crystal	case	functional	remark	smallest-magnitude principal value of the ²⁹Si hyperfine tensor [MHz]	²⁹Si hyperfine parameter A_2 (principal values ordered by magnitude) [MHz]	²⁹Si HF tensor principal value A_ii (largest in magnitude) [MHz]
4H-silicon carbide	substitutional F impurity at the C site complexed with a substitutional Ge impurity at the Si site, 4H polytype, charge 0, spin 1/2, on the hexagonal site of Si and the quasi-cubic site of C, about C1 symmetry, nucleus: Si with 3 C at 1.83 to 1.85 Å and 1 Si at 2.65 Å, with the most spin	HSE06	the isotropic part lacks core polarization	-62.3	-62.4	-224